First-principles data

Eu2OF2 (P-3m1, #164), face: (0 0 1) | DFT (r2SCAN) | contribution of {0001} to the surface area of the equilibrium crystal shape (ECS): 30 %